Calculated properties

LaPd4Au in F-43m; DFT-r2SCAN; plasma frequency: 4.41 eV; rms Fermi velocity: 5.02 ×10⁵ m/s; resistivity times mean free path: 12.8 ×10⁻¹⁶ Ω m²
KH₃F₄ in R3̄c; DFT-r2SCAN; bulk modulus: 22 GPa
InRuY₄ in F4̄3m; DFT-r2SCAN; electrons per atom (filled shells, In 5p): 2.4; band centre from the Fermi level (filled shells, In 5p): -2.00 eV
MgGa12Al6 in R-3; DFT-r2SCAN; absorption of a small sphere in water (400 to 700 nm): 1.8 μm²/μm³; absorption of a small sphere in water (700 to 1350 nm): 0.51 μm²/μm³
Ti4FeCo3 in P4/mmm; DFT-r2SCAN; states at the Fermi level per eV per atom of its element (Ti 3d): 0.61; states at the Fermi level per eV per atom of its element (Fe 3d): 0.30; states at the Fermi level per eV per atom of its element (Co 3d): 0.19
FeGeF₄ in Pmn2₁; DFT-HSE06; calculated least direct gap: 4.25 eV
YbNa₂GeO₄ in I4̄2m; DFT-r2SCAN; nearest neighbours (Ge–O): 1.78 Å; nearest neighbours (Yb–O): 2.23 Å; nearest neighbours (Na–O): 2.30 Å
Lu3Ir2Ge3 in Cmcm; DFT-r2SCAN; interband ε2 (0.5 eV): 38; interband ε2 (0.75 eV): 37; interband ε2 (1 eV): 26; interband ε2 (1.25 eV): 21; interband ε2 (1.5 eV): 19; interband ε2 (2 eV): 15
Lu₅KS₈ in C2/m; r2SCAN+rVV10; energy of formation: -2.3 eV/atom
rhodium(IV) oxide in Pa3̄; DFT-r2SCAN; shear modulus: 149 GPa; Young's modulus: 382 GPa; Poisson ratio: 0.28; density: 7.89 g/cm³; hydrostatic bulk modulus: 286 GPa; universal anisotropy index: 0.03; vs experiment: RhO2 (P42/mnm): density = 7.2 g/cm³
InBi₂S₄F in C2/m; DFT-r2SCAN (remark: elastically unstable); elastic constant (C46): -24.0 GPa
Sn₄AuCr in P4/mcc; DFT-r2SCAN; states at the Fermi level: 0.39 per eV per atom
C₆H₁₃N₁₅O₅ in P1̄; r2SCAN+rVV10; mean electron mass: 22.00 m_e
Ni2HfGe in P63/mmc; DFT-r2SCAN; volume: 14 Å³/atom
Y₃N₂S in P3̄m1; DFT-r2SCAN; quadrupole coupling size (S): 3.75 MHz; highest NQR line (S): 1.88 MHz
Sr5Sn3F in I4/mcm; DFT-r2SCAN; mean Bader basin volume (Sr): 22.4 Å³; mean Bader basin volume (Sn): 56.0 Å³; mean Bader basin volume (F): 16.6 Å³
CuPt₈Ca₃ in R3m; DFT-r2SCAN; colour CIELAB (L*): 81; colour CIELAB (a*): 0.00; colour CIELAB (b*): 3; colour CIELAB (C*): 3
Zn₈ZrHf₃ in P3m1; DFT-r2SCAN; volume: 16 Å³/atom
AgKPO₄ in Pna2₁; r2SCAN shifted to the HSE06 gap; refractive index at 589 nm (along a): 3.00; refractive index at 589 nm (along b): 1.74; refractive index at 589 nm (along c): 1.09
Hf₄SbAs₂P in P6̄m2; DFT-r2SCAN; reflectance (450 nm): 40 %; reflectance (550 nm): 52 %; reflectance (633 nm): 58 %; reflectance (650 nm): 58 %
VB₃ in R3̄m; DFT-r2SCAN; nearest neighbours (B–B): 1.69 Å; nearest neighbours (V–B): 2.14 Å
NdAgNa₂I₆ in R3; r2SCAN+rVV10 shifted to the HSE06 gap (remark: 4f levels left out); onset of direct absorption at 1 per μm: 4.09 eV; calculated onset above band gap: 0.16 eV; onset of direct absorption at 10 per μm: 4.26 eV; direct absorption at 589 nm: 0.00 per μm; efficiency of an ideal solar cell 0.5 μm thick by direct absorption: 0.0 %
AgInTe2 in I-42d; r2SCAN+rVV10; electrons per atom (filled shells, Ag 4d): 9.9; band centre from the valence band top (filled shells, Ag 4d): -3.88 eV; electrons per atom (filled shells, In 5s): 1.1; band centre from the valence band top (filled shells, In 5s): -6.24 eV; electrons per atom (filled shells, In 5p): 1.7; electrons per atom (filled shells, Te 5s): 1.7
HfTi2Ag in P4/mmm; DFT-r2SCAN; absorption of a small sphere in water (400 to 700 nm): 17 μm²/μm³; absorption of a small sphere in water (700 to 1350 nm): 3.7 μm²/μm³